Computed values

yttrium scandium aluminum nitride (YSc2AlN4) (space group R-3m), +0.8% (10-10) biaxial strain | DFT (r2SCAN) | E(ε) − E(0) 1.904 meV atom⁻¹ | mean in-plane stress (negative in compression) 3.293 GPa
MgCdSeS (space group Pmm2), under biaxial strain of -2.25% in the (001) plane, other dimensions fixed | r2SCAN+D4 | E(ε) − E(0) 12.27 meV atom⁻¹ | mean in-plane stress (negative in compression) -4.556 GPa
SnSi2Ge3 (space group P3m1), -1.5% biaxial strain in the (0001) plane, other dimensions held | PET-OMat-S (machine-learned potential) | E(ε) − E(0) 5.213 meV atom⁻¹ | mean in-plane stress (negative in compression) -2.314 GPa
iridium aluminum germanide (Ir5Al4Ge) (space group P4/mmm), uniaxially strained by -2% along [110] | DFT-PBEsol (remark: doubtful: the k-mesh, or the interpolation on it, may be too coarse) | E(ε) − E(0) 2.384 meV atom⁻¹
In2Ga3P4Sb (space group R3m), -0.8% (0001) biaxial strain | r2SCAN+D3(BJ)-ATM | E(ε) − E(0) 1.503 meV atom⁻¹ | mean in-plane stress (negative in compression) -1.280 GPa
sodium zinc gallium oxide (NaZn2GaO4) (space group I-42m), -1% (110) biaxial strain | DFT (LDA) | E(ε) − E(0) 1.020 meV atom⁻¹ | mean in-plane stress (negative in compression) -1.355 GPa
magnesium lead tin telluride (MgPbSn2Te4) (space group P2/m), under biaxial strain of +4.5% in the (001) plane, other dimensions fixed | PET-MAD-S 1.6 (machine-learned potential) | E(ε) − E(0) 33.64 meV atom⁻¹ | mean in-plane stress (negative in compression) 3.456 GPa
cesium thallium chloride (Cs2TlCl3) (space group Immm), -1.5% (001) biaxial strain | PET-OMAD-S+D3(BJ) (machine-learned potential) | E(ε) − E(0) 1.454 meV atom⁻¹ | mean in-plane stress (negative in compression) -0.457 GPa
RhGeO4 (space group Cmmm), +2% strain along [010], no Poisson relaxation | MACE-MPA-0 (machine-learned potential) | E(ε) − E(0) 4.421 meV atom⁻¹ | uniaxial stress σ (positive in tension) 6.656 GPa
Ta2Si (space group I4/mcm), -2.4% biaxial strain in the (110) plane | PET-OMAD-S (machine-learned potential) | E(ε) − E(0) 21.86 meV atom⁻¹ | mean in-plane stress (negative in compression) -9.708 GPa
Ag2TeI4 (space group I4/m), +1.6% (100) biaxial strain | r2SCAN+D3(BJ)-ATM | E(ε) − E(0) 1.822 meV atom⁻¹ | mean in-plane stress (negative in compression) 0.497 GPa
Mg4CdZnO6 (space group P-3m1), -1.6% uniaxial strain along [0001] | DFT-PBEsol | E(ε) − E(0) 2.307 meV atom⁻¹ | uniaxial stress σ (positive in tension) -4.369 GPa
In2BiSbS6 (space group Pmn21), +1.5% (100) biaxial strain | DFT (r2SCAN) | E(ε) − E(0) 1.747 meV atom⁻¹ | mean in-plane stress (negative in compression) 0.734 GPa
Al3PSb2 (space group P3m1), uniaxially strained by -0.8% along [0001] | DFT (r2SCAN) | E(ε) − E(0) 0.624 meV atom⁻¹ | uniaxial stress σ (positive in tension) -0.947 GPa
Cd4Hg2STe5 (space group P3m1), -1% (0001) biaxial strain | PET-OMAD-S (machine-learned potential) | E(ε) − E(0) 1.400 meV atom⁻¹ | mean in-plane stress (negative in compression) -0.691 GPa
lanthanum indium telluride (LaInTe2) (space group R3m), +2% strain along [11-20], no Poisson relaxation | vdW-DF | E(ε) − E(0) 2.003 meV atom⁻¹ | uniaxial stress σ (positive in tension) 0.765 GPa
magnesium mercury zinc selenide (MgHg2ZnSe4) (space group R3m), uniaxially strained by +0.8% along [0001] | rVV10 | E(ε) − E(0) 0.315 meV atom⁻¹ | uniaxial stress σ (positive in tension) 0.447 GPa
zinc-blende CdTe, +2% (111) biaxial strain | CHGNet 0.3.0+D3(BJ) (machine-learned potential) | E(ε) − E(0) 0.044 meV atom⁻¹ | mean in-plane stress (negative in compression) -0.031 GPa
In2TeSe (space group Cm), uniaxially strained by +1% along [010] | rVV10 (remark: doubtful: it relaxed to a cell whose proportions differ from the given one's by over 8%) | E(ε) − E(0) 0.382 meV atom⁻¹ | uniaxial stress σ (positive in tension) 0.391 GPa
Rb4SSe (space group P4/mmm), +0.5% (001) biaxial strain | DFT-PBEsol | E(ε) − E(0) 0.169 meV atom⁻¹ | mean in-plane stress (negative in compression) 0.159 GPa
CdHgSTe (space group Cm), +3.6% shear strain between [010] and [001] | DFT (r2SCAN) | E(ε) − E(0) 1.877 meV atom⁻¹ | shear stress 0.559 GPa
hafnium zirconium tin selenide (HfZrSnSe6) (space group P312), -1.5% (0001) biaxial strain | PET-OMat-S+D3(BJ) (machine-learned potential) | E(ε) − E(0) 4.330 meV atom⁻¹ | mean in-plane stress (negative in compression) -1.891 GPa
palladium silicide (Pd3Si2) (space group R-3m), -2.4% (0001) biaxial strain | DFT (r2SCAN) (remark: doubtful) | E(ε) − E(0) 13.15 meV atom⁻¹
Ga4N3As (space group P3m1), under biaxial strain of +3% in the (10-10) plane, other dimensions fixed | SevenNet-l3i5 (machine-learned potential) | E(ε) − E(0) 16.26 meV atom⁻¹ | mean in-plane stress (negative in compression) 5.711 GPa